Computed values

| formula | symmetry | method | remark | electron effective mass [electron masses] |
|---|---|---|---|---|
| monoclinic InAl2SbAs2 | Cm | DFT-PBEsol | - | 0.06 |
| tetragonal CdIn2SiAs4 | I-42m | SG4 | doubtful: the gap is so narrow that the bands may be inverted | 0.02 |
| GaSbTa2O8 | P2 | DFT-r2SCAN | doubtful | 1.71 |
| rhombohedral Cs2AgI | R3m | DFT-r2SCAN | - | 0.39 |